amorphous In-Ga-Zn-O (In:Ga:Zn = 2:1:2), In atom (bonded to 5 O; 3.73 Å from the defect) at an O vacancy holding one H (charge -1; as H on metal; the missing O was bonded to 3 In and 1 Ga; nearest metals Ga at 1.6 Å, In at 2.2 Å, In at 2.4 Å, In at 2.5 Å and Ga at 3.4 Å) / DFT-r2SCAN (remark: not checked against measurements; a learned potential made the glass; it may ionize in a larger cell; metals trap two of the electrons, and in HSE06 such forms are almost never as stable as charge +1; includes a lasting rearrangement of the glass; without the cell's charged background, about 0.2 eV higher per unit of positive charge; with the core hole its sign may differ) / initial-state In 1s binding-energy shift (relative to its element's mean in the defect-free film) -0.09 eV / initial-state In 1s binding-energy shift (relative to the same atom without the defect) -0.07 eV
polar orthorhombic ZrO₂(111) thin film (space group Pca2_1) with nickel (111) top and bottom electrodes shorted together, 6 cation planes thick, fcc Ni strained to fit the film, abrupt single-domain model, polarization counted from cubic fluorite / PBEsol with a finer k-mesh on r2SCAN+rVV10 geometries (remark: the same calculation in r2SCAN+rVV10 missed its lab check; includes any change in the interface's bonding) / change in the electron barrier on polarization switching (pointing away from the electrode minus toward it) -0.05 eV
the gas-phase reaction SiCl3N(C(CH3)(NCH3))(CH3) → SiCl3NHCH3 + CH3NCCH2 / RPBE//PBE0-D3(BJ) (remark: not checked against measurements) / reaction enthalpy at 298 K 95.6 kJ/mol
InAl7N8 (space group Cm), Cr on Al's site, an ordered alloy, on the 4b site with 4 N neighbours at a mean 1.89 Å / DD-RSH-CAM (remark: this method missed its lab check on levels) / emission width at 300 K (electron capture at charge +1) 0.75 eV